Calculations on monoclinic Ge5Si7C4 (No. 6) (ε_[001] = -1%, uniaxial) with r2SCAN yield a density of states within about 0.4 eV of the Fermi energy of 0.048 states/eV per atom, a strain energy per atom of 0.938 meV/atom and an applied uniaxial stress (σ > 0 for tension) of -1.913 GPa.

Calculations on monoclinic HfMoZr4N6 (No. 6) (ε_[001] = +2.4%, uniaxial) with r2SCAN yield a density of states within about 0.4 eV of the Fermi energy of 0.316 states/eV per atom, a strain energy per atom of 6.511 meV/atom and an applied uniaxial stress (σ > 0 for tension) of 7.552 GPa.

Calculations on cubic TiCrIrZn (No. 216) (tetrahedral spin order) with AM05 yield a density of states within about 0.4 eV of the Fermi energy of 0.650 states/eV per atom, a max. atomic spin moment m_s of 2.445 Bohr magnetons and an E − E(FM start) of 204.1 meV per Cr atom.

Calculations on SnGeC4 (P-3m1) with PBEsol yield a density of states within about 0.4 eV of the Fermi energy of 0.149 states/eV per atom.

Calculations on orthorhombic Ca7In3O2 (No. 65) with mBEEF yield a density of states within about 0.4 eV of the Fermi energy of 0.298 states/eV per atom.

With AM05, we obtain for trigonal Ba3Au2Zn2P4 (No. 164) a density of states within about 0.4 eV of the Fermi energy of 0.177 states/eV per atom.

With r2SCAN+D3(BJ), we obtain for V4S6TeSe (P1) a density of states within about 0.4 eV of the Fermi energy of 0.286 states/eV per atom, a degree of spin polarisation around E_F of -43.41 % and a max. atomic spin moment m_s of 1.097 Bohr magnetons.

With PBEsol, we obtain for monoclinic Ti6CrAl5 (No. 10) a density of states within about 0.4 eV of the Fermi energy of 0.885 states/eV per atom.

Calculations on hexagonal LaCuSb (No. 194) (constrained to the LaAuSb lattice) with HSE06 yield a density of states within about 0.4 eV of the Fermi energy of 0.097 states/eV per atom.

With HSE06, we obtain for orthorhombic Sc4CSeS2 (No. 22) a density of states within about 0.4 eV of the Fermi energy of 0.306 states/eV per atom.

With HSE12, we obtain for orthorhombic Au6Sn2Bi3Sb (No. 38) (ε_[001] = +0.8%, uniaxial) a density of states within about 0.4 eV of the Fermi energy of 0.350 states/eV per atom.

Calculations on trigonal Ba3Nb2TiO9 (No. 164) with rMS-RPBEl yield a density of states within about 0.4 eV of the Fermi energy of 0.238 states/eV per atom.

With rMGGAC, we obtain for trigonal Sn3Sb2Se6 (No. 162) (sheared by +2.25% between the [11-20] and [0001] axes) (remark: doubtful: the run may have ended in a false, metastable or unconverged electronic or spin state) a density of states within about 0.4 eV of the Fermi energy of 0.120 states/eV per atom.

With r2SCAN, we obtain for hexagonal Y5Ge3 (No. 193) a density of states within about 0.4 eV of the Fermi energy of 0.524 states/eV per atom.

With r2SCAN+rVV10, we obtain for trigonal W2VSnSe8 (No. 156) (constrained to the W2VSnS8 lattice) a density of states within about 0.4 eV of the Fermi energy of 0.398 states/eV per atom.

Calculations on monoclinic Al6N3As2Sb (No. 8) with optB88-vdW (remark: doubtful) yield a density of states within about 0.4 eV of the Fermi energy of 0.117 states/eV per atom.